DFT results

formula; space group; system; method; density of states N(E) averaged over approximately EF ± 0.2 eV [states/eV per atom]
Ag1 Ni5 Se1; P4/mmm; using the Pd5AgSe cell parameters; HSE06 hybrid DFT; 0.746